Calculated properties

Task: estimate the PET-OMat-S (machine-learned potential) result for HfZr5N6 [P2/m] (+2.4% biaxial strain in the (001) plane).
Answer: strain energy per atom 16.47 meV per atom and average in-plane normal stress (+ tensile, − compressive) 9.162 GPa

Q: What does PET-OMat-S (machine-learned potential) give for FeMnNi3Pd3 [P-4m2, no. 115] (ε_biax = -1.6% in the (100) plane)?
A: The strain energy per atom is 4.043 meV per atom and the average in-plane normal stress (+ tensile, − compressive) is -3.237 GPa.

Task: estimate the DFT-LDA result for GeBi2Sb2Te7 [P-3m1] (+3% uniaxial strain along [11-20]).
Answer: strain energy per atom 5.145 meV per atom and stress along the uniaxial loading direction (positive for tension) 1.753 GPa

Task: estimate the MS2 result for BaSrZr2O6 [Imm2] (-3% biaxial strain in the (010) plane) (remark: doubtful: it includes the strain energy of another functional's geometry).
Answer: strain energy per atom 42.19 meV per atom

Task: estimate the MACE-MPA-0+D3(BJ) (machine-learned potential) result for HfO4Zr [P-4m2, no. 115] (shear strain of +4.5% between the [001] and [110] directions).
Answer: strain energy per atom 0.594 meV per atom and shear stress 0.440 GPa

Task: estimate the DFT (PBEsol) result for pyrochlore O7Ti2Yb2 (ε_biax = +4.5% in the (001) plane) (remark: 4f levels left out).
Answer: strain energy per atom 52.70 meV per atom and average in-plane normal stress (+ tensile, − compressive) 16.12 GPa

Q: What does RPBE give for tetragonal rutile O2Sn (ε_biax = -3% in the (001) plane)?
A: The strain energy per atom is 19.92 meV per atom and the average in-plane normal stress (+ tensile, − compressive) is -8.326 GPa.

Task: estimate the r2SCAN meta-GGA result for Mg3Sb2 [P-3m1, no. 164] (ε_biax = -2.25% in the (0001) plane).
Answer: strain energy per atom 9.781 meV per atom and average in-plane normal stress (+ tensile, − compressive) -2.753 GPa